First-principles data

Re-Pd-Ag compound RePd4Ag [Pmmm] / MACE-MPA-0 (machine-learned potential) / lowest ω_opt(Γ) (< 0 if imaginary): 62.18 1/cm
HfMo5 [Cmmm] / PET-OMat-S (machine-learned potential) / lowest ω_opt(Γ) (< 0 if imaginary): 147.6 1/cm
orthorhombic In2W3O12, biaxially strained by +3% in the (001) plane / DFT-PBEsol / lowest ω_opt(Γ) (< 0 if imaginary): 34.45 1/cm
Cs2TaCl4I2 [I4/mmm] / PET-MAD-S 1.6 (machine-learned potential) / lowest ω_opt(Γ) (< 0 if imaginary): 21.72 1/cm